GaIn₂O₆Sc [#146] by WC → energy of formation -2.16 eV per atom
Al₆AsN₃P₂ [#157] by PBEsol → energy of formation -0.62 eV per atom
α-cristobalite silicon(IV) oxide by SevenNet-0+D3(BJ) (machine-learned potential) → energy of formation -2.86 eV per atom [experimental value: formation enthalpy -909 kJ/mol (α-cristobalite, 298 K)]
Be3La2As4 [P-6m2] by PBE → energy of formation -0.59 eV per atom
InP₃Sb₂ [#187] by PBEsol → energy of formation 0.20 eV per atom
In3Se2S [Cm], sheet, 1 layer by r2SCAN+D3(BJ) → energy of formation -0.63 eV per atom
rock-salt lithium fluoride by PBE+D3(BJ) (remark: doubtful: it includes the strain energy of another functional's geometry) → energy of formation -3.04 eV per atom [experimental value: formation enthalpy -616 kJ/mol, or -3.192 eV/atom (298 K)]
KLiS₂Zn [#119] by PET-OMAD-S (machine-learned potential) → energy of formation -1.15 eV per atom
BiP₄SbSn₂Sr₄ [#107] by PET-OMat-S (machine-learned potential) → energy of formation -0.71 eV per atom
Ga₃In₉La₂ [#8] by revPBE (remark: doubtful: it includes the strain energy of another functional's geometry) → energy of formation -0.24 eV per atom
GaInSeTe [#156] by PBE+D3(BJ) → energy of formation -0.36 eV per atom
wolframite-type scandium orthoniobate by PBE (remark: doubtful: it includes the strain energy of another functional's geometry) → energy of formation -3.08 eV per atom
NiAs-type IrSn by PBEsol → energy of formation -0.23 eV per atom
GaN₃Sc₂ [#71] by PBEsol → energy of formation -1.40 eV per atom
Hf₂S₈SnTi [#10] by PBE+D3(BJ) → energy of formation -1.29 eV per atom
As₃Ge [#229] by r2SCAN (remark: doubtful: it includes the strain energy of another functional's geometry) → energy of formation 0.15 eV per atom
HfMoN₂ [#174] by rSCAN (remark: doubtful: it includes the strain energy of another functional's geometry) → energy of formation -1.26 eV per atom
Al₃As₂GaInP₃ [#6] by PBEsol → energy of formation -0.40 eV per atom
Al₆O₁₂W [#148] by TPSS (remark: doubtful: it includes the strain energy of another functional's geometry) → energy of formation -2.79 eV per atom
As₃Ca [#12] by PET-OMAD-S (machine-learned potential) → energy of formation -0.58 eV per atom
Ni2STe [R3m] by MACE-MPA-0 (machine-learned potential) (remark: doubtful: it includes the strain energy of another functional's geometry) → energy of formation -0.14 eV per atom
AlIn₂P₃ [#164] by PBEsol (remark: doubtful: it includes the strain energy of another functional's geometry) → energy of formation -0.13 eV per atom
Co₃FeNi₃Pt [#25] by r2SCAN (remark: doubtful: it includes the strain energy of another functional's geometry) → energy of formation -0.06 eV per atom
PbSi₅ [#156] by PBEsol → energy of formation 0.23 eV per atom